First-principles data

WMo$_{2}$Se$_{9}$ in P$\bar{3}$m1
functional: HSE
calculated energy gap: 0.0 eV

Sn5CdO6 in Pmm2, +1% biaxial strain in the (001) plane
functional: PBE+D3(BJ)
remark: doubtful
N(E) within ~0.4 eV of E$_{F}$: 0.122 states/eV per atom

Zr$_{2}$HfSiO$_{8}$ in Pmmm
functional: SevenNet-l3i5 (machine-learned potential)
V/N: 12 Å3/atom

In3PAsSb in P3m1
functional: GGA-PBE
enthalpy of formation: -0.2 eV/atom

VW$_{3}$S$_{5}$Se$_{3}$ in P3m1, biaxially strained by +3% in the (0001) plane
functional: GGA-PBEsol
magnetization M: 0.1 μB per atom

ZnMgSi$_{2}$O$_{6}$ in R3
functional: GGA-PBEsol
a-axis lattice constant: 4.754 angstrom
c-axis lattice parameter: 13.70 angstrom
theoretical density: 4.494 g/cm3
nearest-neighbor distance averaged over all atoms: 1.818 angstrom

Ga$_{3}$InS$_{4}$ in P3m1
functional: r2SCAN+D4
V/N: 23 Å3/atom

Cd$_{6}$S$_{5}$Se in P3m1, biaxially strained by +1.6% in the (10$\bar{1}$0) plane
functional: AM05
strain energy: 3.156 meV/atom
⟨σ$_{∥}$⟩ (tension positive): 1.281 GPa

AlGaN$_{2}$ in P3m1, biaxially strained by -1% in the (0001) plane
functional: PET-OMat-S (machine-learned potential)
V/N: 11 Å3/atom

Zr$_{3}$PbO$_{4}$F$_{6}$ in Fm$\bar{3}$m, under 12 GPa
functional: GGA-PBEsol
remark: without LO-TO splitting
highest-frequency Γ mode without LO–TO splitting: 693 cm-1

Co$_{2}$RhW in P4/mmm
functional: GGA-PBE
theoretical density: 13.33 g/cm3
nearest-neighbor distance averaged over all atoms: 2.601 angstrom
a-axis lattice constant: 3.726 angstrom
c-axis lattice parameter: 3.632 angstrom
average nearest-neighbor distance at the 12-coordinate W site: 2.612 angstrom

SnRb$_{2}$BrClI$_{4}$ in I4mm
functional: r2SCAN+D3(BJ)
m$_{e}$*: 0.28 m_e